Calculated properties

With r2SCAN, we obtain for Cu substituting for Ga near the a-Al₂O₃/a-InGa₃Zn₂O₈ interface (0.4 Å into the amorphous InGa3Zn2O8 from interface 1, at a site bonded to 4 O, Fermi level at the VBM of amorphous InGa3Zn2O8, against fcc Cu and α-Ga) (remark: one site in one model; not converged with the cell's size; not checked against measurements) a formation energy, charge state -2 of 7.13 eV.
With r2SCAN-D4/SMD//B3LYP-D4, we obtain for aqueous-phase silicon–nitrogen bond scission by two HF in silicon nitride modeled as the Si(NH₂)F₂-NHSiH₃ cluster (3 additional explicit water molecules, 1 M preassociated etchant, associative pathway) (remark: this method missed its lab check; no saddle was found, so a constrained structure stands in for it) a Gibbs free energy of the fourth transition state (Si-N bond cleavage) relative to the separated reactants at 25 °C of -69.1 kJ/mol.
With r2SCAN+rVV10, we obtain for Si-doped wurtzite AlN with Si on 6.25% of cation sites and charge-compensating vacancies on 2.08% of cation sites (ε = -2% (biaxial), (0001) film, Al₄₄Si₃N₄₈ SQS supercell, collective wurtzite-to-wurtzite inversion via the layered-hexagonal geometry) a mean anion–cation relative displacement of 1.246 Å and an effective anion charge averaged over the switching path of -2.93 e.
Calculations on HI* decomposition into H* + I* on aluminum/nickel-terminated NiAl(110) with 7.5 I per nm² already adsorbed (0.94 nm² surface supercell) with harmonic transition-state theory on rev-vdW-DF2 (remark: this method missed its lab check on clean surfaces' barriers; the barrier may be too high, as the path starts above the reactants' lowest state; the layer rearranges into a higher form than its reference, and a lower one may exist) yield a decadic logarithm of the forward rate coefficient in s⁻¹ at 200 °C of 7.0, a decadic logarithm of the forward rate coefficient in s⁻¹ at 300 °C of 7.9, a decadic logarithm of the forward rate coefficient in s⁻¹ at 400 °C of 8.6 and a log10 of the reactive sticking coefficient at 300 °C, neglecting site blocking by the layer of -4.4.
Calculations on CHCCHCHC on the Al/Cu-terminated η2-CuAl(001) surface, with a the longest and b the shortest cell axis with r2SCAN+rVV10//rev-vdW-DF2 (remark: the same calculation in rev-vdW-DF2 missed its lab check) yield a formation energy relative to CH₄(g) and H₂(g) of 7.61 eV.
With HSE06, we obtain for the (Ca_Ga + Sn_Ga) complex in beta-Ga₂O₃ (C2/m) (charge +1, spin 1/2, on the Ga site with 6 O at a mean 2.00 Å and the Ga site with 6 O at a mean 2.00 Å, about C1 symmetry, nucleus: O with 2 Ga at 1.90 to 2.06 Å and 1 Ca at 2.30 Å, with the most spin) a site-projected net spin of p character (PAW sphere) of 0.672 electrons.
Calculations on the band of the umbrella of CH3 bonded to three Ru (one mode per cell) at the reacting site before the step Me* → CH2* + H* (earlier: Me is adsorbed alone) on Ru(0001) (clean) (1.0 nm² supercell) with rev-vdW-DF2 (remark: such values missed their lab check in r2SCAN+rVV10) yield a harmonic normal-mode frequency of 1165 cm⁻¹.
With HISS, we obtain for Fe_Ga in CuAu-type InGaAs₂ (M_tot = 5 μ_B at q = 0, M_tot = 4 μ_B at q = -1) (remark: a lower electronic state was found; such values missed their lab check) a photon energy of vertical emission on electron capture at charge 0, if radiative of 0.84 eV and a vertical photoionisation energy for hole release from charge state 0 of 0.11 eV.